| Compound | Space group | System | Method | Remark | Density of states within about 0.4 eV of the Fermi level [states/eV per atom] |
|---|---|---|---|---|---|
| WMo3Ge5Si3 | P4mm | neutral missing tungsten atom, 48-atom cell | DFT (PBEsol) | - | 0.236 |
| Y6ZnTe3S2 | C2/m | Se substituting for S, 1 in 6 | r2SCAN meta-GGA | - | 0.389 |
| LaNiSb | P63/mmc | - | r2SCAN+SOC | - | 0.511 |
| AuAgCuIn3 | C2/m | neutral antisite gold on the silver sublattice, 36-atom cell | HSE06 hybrid DFT | - | 0.289 |
| fluorite-type cobalt disilicide | - | substitutional cadmium on the cobalt site, 1 in 16 | r2SCAN+rVV10 | - | 0.295 |
| Ta5Al | P2/m | - | r2SCAN meta-GGA | - | 0.912 |
| Ba2SnBiO6 | Fm-3m | - | LAK | - | 0.105 |
| LaSc3Al8 | P3m1 | - | DFT (PBEsol) | - | 0.588 |
| ScZrPd6 | P4/mmm | neutral missing zirconium atom, 32-atom cell | DFT (PBEsol) | doubtful | 0.730 |
| Ti5B6 | Cmmm | substitutional hafnium on the titanium site (site 3 of 3), 1 in 20 | HISS | - | 0.283 |
| FeCoNi4S8 | I-4m2 | substitutional nitrogen on the sulfur site (next to 1 Co and 3 Ni), 1 in 16 | DFT-LDA | - | 0.551 |
| Nb3Au2 | I4/mmm | substitutional silicon on the niobium site (next to 5 Au and 9 Nb), 16.7% Si | BEEF-vdW | - | 0.748 |